Simulation summary

crystal, symmetry, system, theory, lowest zone-center optical phonon frequency (negative if imaginary) [cm⁻¹]
orthorhombic LaF3, Pnma, uniaxial [100] strain of +1%, PET-OMat-S (machine-learned potential), 73.33
cubic AuAgZn2, Fm-3m, under biaxial strain of +0.8% in the (001) plane, PBE, 105.3
monoclinic Pt2CoNiSi4, Pm, -, MACE-MPA-0 (machine-learned potential), 87.74
rhombohedral SrSi2, R-3m, -, MACE-MPA-0 (machine-learned potential), 128.7
trigonal SrCdZnAs2, P3m1, under biaxial strain of +2% in the (0001) plane, r²SCAN+D4, 62.82
CoAu2InBi, P3m1, -, SevenNet-l3i5 (machine-learned potential), 33.38
trigonal VS2, P-3m1, under biaxial strain of +3.6% in the (0001) plane, rVV10, 114.1
L12 Pt3Zn, Pm-3m, on the lattice of Pt3Ag, PET-OMAD-S (machine-learned potential), 100.2